Compound	System	Method	Remark	Result
Si0.5Ge0.5(100), with OH on each dimer's Si and H on its Ge, on alternate sides of the row	butanethiol adsorbed, A = 1.22 nm² per cell	r2SCAN+rVV10	one random arrangement of the alloy	minimum S(molecule)–H(surface) distance 2.30 angstrom
methyl-functionalized amorphous SiO2 (model of SiOCH) with 2.8 Si-CH3/nm² and 1.4 OH/nm²	methanethiol adsorbed, A = 1.45 nm² per cell	r2SCAN+rVV10	one patch of a glass that a learned potential made; the slab may have a lower form	minimum S(molecule)–H(surface) distance 2.30 angstrom; sum of the Bader net atomic charges over the adsorbed molecule 0.05 e